{"formula": "Na3In2RhO6", "sg": "C2/m", "xc": "r2SCAN", "heat of formation [eV/atom]": -1.7}
{"formula": "Zr12AgZn3", "sg": "P4/mmm", "xc": "r2SCAN", "volume per atom [Å^3/atom]": 21}
{"formula": "Ca2Pd3ZnAl4", "sg": "P-4m2", "xc": "r2SCAN", "real relative permittivity (n² − k²) at 633 nm": -13, "ε″(633 nm)": 11}
{"formula": "Ag3Zn", "sg": "C2/m", "xc": "r2SCAN", "absorption cross section per unit volume of a small sphere in water from 400 to 700 nm [μm²/μm³]": 28, "absorption cross section per unit volume of a small sphere in water from 700 to 1350 nm [μm²/μm³]": 0.82}
{"formula": "Cs4ScPu3S8", "sg": "R-3m", "xc": "r2SCAN+rVV10", "nearest-neighbour Sc–S distance [angstrom]": 2.67, "nearest-neighbour Pu–S distance [angstrom]": 2.79, "nearest-neighbour Cs–S distance [angstrom]": 3.44}
{"formula": "CaPtAuSb2", "sg": "P21/m", "case": "121Sb Mössbauer effect", "xc": "r2SCAN", "mean isomer shift δ with respect to InSb [mm/s]": 0.04}
{"formula": "La2NiIr2", "sg": "Immm", "xc": "r2SCAN", "second-order elastic constant C44 [GPa]": 9.1, "second-order elastic constant C55 [GPa]": 11.5, "second-order elastic constant C66 [GPa]": 34.5}
{"formula": "NaAlSi3O8", "sg": "P-1", "xc": "r2SCAN", "second-order elastic constant C24 [GPa]": -25.1, "second-order elastic constant C25 [GPa]": -5.6, "second-order elastic constant C26 [GPa]": 0.1, "second-order elastic constant C34 [GPa]": -15.0, "second-order elastic constant C35 [GPa]": -5.2, "second-order elastic constant C36 [GPa]": 2.1}
{"formula": "Fr2NaTlCl6", "sg": "Fm-3m", "xc": "r2SCAN+rVV10", "Tl 6s PDOS per atom integrated over occupied states": 1.0, "occupied Tl 6s band center relative to the valence band maximum [eV]": -5.62, "Tl 6p PDOS per atom integrated over occupied states": 1.4, "Cl 3p PDOS per atom integrated over occupied states": 5.6, "occupied Cl 3p band center relative to the valence band maximum [eV]": -0.87}
{"formula": "Cu4Au3Al", "sg": "Immm", "xc": "r2SCAN", "interband part of Im ε(ω) at a photon energy of 0.5 eV": 141, "interband part of Im ε(ω) at a photon energy of 0.75 eV": 87, "interband part of Im ε(ω) at a photon energy of 1 eV": 44, "interband part of Im ε(ω) at a photon energy of 1.25 eV": 19, "interband part of Im ε(ω) at a photon energy of 1.5 eV": 9.9, "interband part of Im ε(ω) at a photon energy of 2 eV": 6.2}
{"formula": "Fr2AgCoF6", "sg": "Immm", "xc": "r2SCAN+U", "magnetization M [Bohr magnetons per atom]": 0.0}
{"formula": "La2InGaTe5", "sg": "Cmc21", "xc": "r2SCAN+rVV10", "plasma frequency ω_p [eV]": 0.74, "rms Fermi velocity ⟨v_F²⟩^(1/2) [×10⁵ m/s]": 2.30, "ρλ [×10⁻¹⁶ Ω m²]": 219, "ħω_p,min [eV]": 0.61, "ω_p,max [eV]": 0.82, "resistivity scaling figure of merit ρλ for the best axis [×10⁻¹⁶ Ω m²]": 199}